Calculated properties

GST124, ultrathin sheet, -2% equibiaxial in-plane strain
functional: PBE
remark: doubtful
E_vac − E_VBM: 4.4 eV

GeBiSbTe₄, ultrathin sheet
functional: PBEsol
E_vac − E_VBM: 5.0 eV

indium monoselenide, ultrathin sheet
functional: PBE
E_vac − E_VBM: 6.0 eV

germanium monosulfide, ultrathin sheet
functional: r2SCAN
E_vac − E_VBM: 4.7 eV

cadmium(II) iodide, ultrathin sheet
functional: HSE06@PBE
E_vac − E_VBM: 6.8 eV

SnMg₂Br₆, ultrathin sheet
functional: PBEsol
E_vac − E_VBM: 6.3 eV

Sc5SbSe9, sheet
functional: LAK
remark: doubtful
E_vac − E_VBM: 5.9 eV

SnTiZrSe₆, ultrathin sheet
functional: LAK
E_vac − E_VBM: 6.1 eV